Calculated properties

r2SCAN+rVV10 predicts that one Pd atom on suspended single-layer h-BN with a 21.8° tilt GB made of 5-7 rings, N-N bonded (adsorbed state for incidence from below) (remark: this method missed its lab check) has a height above the sheet's mid-plane of -2.05 Å.
r2SCAN+rVV10 gives one Ni atom on suspended single-layer h-BN with a 21.8° tilt GB made of 5-7 rings, N-N bonded (adatom arriving from the upper side, at its relaxed position) (remark: this method missed its lab check) a height above the sheet's mid-plane of 1.78 Å.
r2SCAN+rVV10 predicts that Sb adatom on a free-standing 1T-PtSe₂ monolayer containing a single top-layer Se vacancy (adsorbed state for incidence from below) (remark: this method missed its lab check) has a height above the sheet's mid-plane of -2.49 Å.
rev-vdW-DF2 predicts that Bi single atom on a free-standing 1H-TaS₂ monolayer with a single O-for-S substitution in the top S layer (adatom arriving from the upper side, at its relaxed position) (remark: the same calculation in r2SCAN+rVV10 missed its lab check) has a height above the sheet's mid-plane of 2.90 Å.
r2SCAN+rVV10 predicts that one Cu atom on free-standing monolayer 1H-WSe2 with one W vacancy (where it lands from below) (remark: this method missed its lab check) has a height above the sheet's mid-plane of -0.24 Å.
r2SCAN+rVV10 gives Zn adatom on a free-standing 1T-PtSe₂ monolayer containing a single top-layer Se vacancy (adsorbed state for incidence from below) (remark: this method missed its lab check) a height above the sheet's mid-plane of -1.97 Å.
rev-vdW-DF2 predicts that single Ni atom on freestanding 1H-TaS₂ monolayer with one S vacancy in the top S layer (adsorbed state for incidence from below) (remark: the same calculation in r2SCAN+rVV10 missed its lab check) has a height above the sheet's mid-plane of -1.74 Å.
r2SCAN+rVV10 gives single Sr atom on freestanding 1H-MoS₂ monolayer with one S vacancy in the top S layer (TS for passing through the sheet) (remark: an electronic state is unsure) a height above the sheet's mid-plane of -0.65 Å, a Bader charge of Sr of 1.21 e, a Hirshfeld moment of Sr of 0.00 μB, a net spin moment of 0 μB, a shortest Sr-S distance of 2.50 Å and a shortest Sr-Mo distance of 2.53 Å.
r2SCAN+rVV10 gives Pt adatom on free-standing 1H-WSe₂ monolayer with a W monovacancy (adsorbed state for incidence from below) (remark: this method missed its lab check) a height above the sheet's mid-plane of -0.22 Å.
r2SCAN+rVV10 gives single Pt atom on freestanding 1H-MoS₂ monolayer with one S vacancy in the top S layer (TS for passing through the sheet) a height above the sheet's mid-plane of -0.19 Å, a Bader charge of Pt of -0.40 e, a Hirshfeld moment of Pt of 0.32 μB, a net spin moment of 2 μB, a shortest Pt-S distance of 2.28 Å and a shortest Pt-Mo distance of 2.44 Å.
r2SCAN+rVV10 predicts that single Pt atom on freestanding 1H-MoSe₂ monolayer with one Se vacancy in the top Se layer (adatom arriving from the upper side, at its relaxed position) (remark: this method missed its lab check) has a height above the sheet's mid-plane of 1.74 Å.
r2SCAN+rVV10 predicts that one Cd atom on suspended single-layer h-BN with a 21.8° tilt GB made of 5-7 rings, B-B bonded (TS for passing through the sheet) has a height above the sheet's mid-plane of 0.36 Å, a Bader charge of Cd of 0.60 e, a Hirshfeld moment of Cd of 0.00 μB, a net spin moment of 0 μB, a shortest Cd-N distance of 1.98 Å and a shortest Cd-B distance of 1.99 Å.
r2SCAN+rVV10 predicts that Ti adatom on a free-standing 1H-WS₂ monolayer with a nearest-neighbour S divacancy in the top layer (TS for passing through the sheet) has a height above the sheet's mid-plane of 0.32 Å, a Bader charge of Ti of 1.19 e, a Hirshfeld moment of Ti of 0.00 μB, a net spin moment of 0 μB, a shortest Ti-S distance of 2.36 Å and a shortest Ti-W distance of 2.42 Å.
r2SCAN+rVV10 gives one Rh atom on a free-standing GaSe monolayer missing one Se atom from its upper face (TS for passing through the sheet) a height above the sheet's mid-plane of -2.79 Å, a Bader charge of Rh of -0.04 e, a Hirshfeld moment of Rh of 0.79 μB, a net spin moment of 1 μB, a shortest Rh-Ga distance of 2.28 Å and a shortest Rh-Se distance of 2.39 Å.
r2SCAN+rVV10 predicts that one Cu atom on free-standing monolayer 1H-MoS2 with one S vacancy in the upper face (at the transition state for passing through) has a height above the sheet's mid-plane of -0.07 Å, a Bader charge of Cu of 0.21 e, a Hirshfeld moment of Cu of 0.07 μB, a net spin moment of 1 μB, a shortest Cu-Mo distance of 2.20 Å and a shortest Cu-S distance of 2.25 Å.
r2SCAN+rVV10 predicts that one W atom on free-standing monolayer 1H-WS2 with two neighbouring S vacancies in the upper face (where it lands from below) (remark: this method missed its lab check) has a height above the sheet's mid-plane of -1.60 Å.
r2SCAN+rVV10 predicts that Ir single atom on a free-standing 1H-MoTe₂ monolayer with a single O-for-Te substitution in the top Te layer (adsorbed state for incidence from below) (remark: this method missed its lab check) has a height above the sheet's mid-plane of -2.80 Å.
r2SCAN+rVV10 gives isolated Mn atom on free-standing monolayer octahedral (1T) PtSe₂ with one Pt site vacant (adsorbed state for incidence from below) (remark: this method missed its lab check; the atom pulls one of the sheet's from its place) a height above the sheet's mid-plane of 0.25 Å.
r2SCAN+rVV10 predicts that isolated Cu atom on free-standing monolayer octahedral (1T) PtSe₂ with one Pt site vacant (adsorbed state for incidence from below) (remark: this method missed its lab check) has a height above the sheet's mid-plane of -1.24 Å.
r2SCAN+rVV10 gives W adatom on a free-standing 1H-WSe₂ monolayer with a nearest-neighbour Se divacancy in the top layer (adatom arriving from the upper side, at its relaxed position) (remark: this method missed its lab check) a height above the sheet's mid-plane of 1.74 Å.
r2SCAN+rVV10 predicts that single Fe atom on freestanding 1H-MoTe₂ monolayer with one Te vacancy in the top Te layer (TS for passing through the sheet) has a height above the sheet's mid-plane of -2.34 Å, a Bader charge of Fe of 0.41 e, a Hirshfeld moment of Fe of 2.66 μB, a net spin moment of 2 μB, a shortest Fe-Te distance of 2.35 Å and a shortest Fe-Mo distance of 2.96 Å.
r2SCAN+rVV10 gives Na adatom on free-standing 1H-WS₂ monolayer with a WS_3 vacancy cut from the upper face, one W removed with three of its S neighbours (adsorbed state for incidence from below) (remark: this method missed its lab check) a height above the sheet's mid-plane of -2.82 Å.
r2SCAN+rVV10 predicts that Ti adatom on free-standing 1H-WSe₂ monolayer with a WSe_3 vacancy cut from the upper face, one W removed with three of its Se neighbours (adatom arriving from the upper side, at its relaxed position) (remark: this method missed its lab check) has a height above the sheet's mid-plane of 0.12 Å.
r2SCAN+rVV10 gives Ni adatom on a free-standing 1T-PtSe₂ monolayer containing a single top-layer Se vacancy (adsorbed state for incidence from below) (remark: this method missed its lab check) a height above the sheet's mid-plane of -0.09 Å.
r2SCAN+rVV10 gives In single atom on a free-standing 1H-MoS₂ monolayer with a single O-for-S substitution in the top S layer (adatom arriving from the upper side, at its relaxed position) (remark: this method missed its lab check) a height above the sheet's mid-plane of 3.28 Å.
r2SCAN+rVV10 predicts that one Sn atom on suspended single-layer h-BN with a 21.8° tilt GB made of 5-7 rings, B-B bonded (adatom arriving from the upper side, at its relaxed position) (remark: this method missed its lab check) has a height above the sheet's mid-plane of 2.35 Å.
r2SCAN+rVV10 predicts that Li single atom on a free-standing 1H-MoTe₂ monolayer with a single O-for-Te substitution in the top Te layer (adatom arriving from the upper side, at its relaxed position) (remark: this method missed its lab check) has a height above the sheet's mid-plane of 2.71 Å.
r2SCAN+rVV10 gives one Zn atom on free-standing monolayer GaS with one S vacancy in the upper face (where it lands from below) (remark: this method missed its lab check) a height above the sheet's mid-plane of -5.40 Å.
r2SCAN+rVV10 predicts that one Pt atom on free-standing monolayer 1T-HfSe2 with one Se vacancy in the upper face (where it lands from below) (remark: this method missed its lab check) has a height above the sheet's mid-plane of -0.92 Å.
r2SCAN+rVV10 predicts that Al adatom on a free-standing 1H-MoS₂ monolayer with a nearest-neighbour S divacancy in the top layer (adsorbed state for incidence from below) (remark: this method missed its lab check) has a height above the sheet's mid-plane of -3.29 Å.
r2SCAN+rVV10 predicts that Zn adatom on free-standing 1H-WS₂ monolayer with a WS_3 vacancy cut from the upper face, one W removed with three of its S neighbours (adsorbed state for incidence from below) (remark: this method missed its lab check) has a height above the sheet's mid-plane of -1.24 Å.
r2SCAN+rVV10 gives In adatom on a free-standing 1T-PtS₂ monolayer containing a single top-layer S vacancy (adatom arriving from the upper side, at its relaxed position) (remark: this method missed its lab check) a height above the sheet's mid-plane of 2.42 Å.